Formula & Space group & Method & Im ε_inter at ħω = 3 eV & Im ε_inter at ħω = 5 eV \\
\hline
Ra3Bi2MgO9 & P-3m1 & r²SCAN & 1.2 & 2.0 \\
CsMg4Pb2 & R-3m & r²SCAN & 14 & 2.1 \\
Sr4As2N & I4/mmm & r2SCAN+rVV10 & 3.3 & 8.0 \\
Mg5Cu4Zn & P4/mmm & r²SCAN & 4.0 & 2.9 \\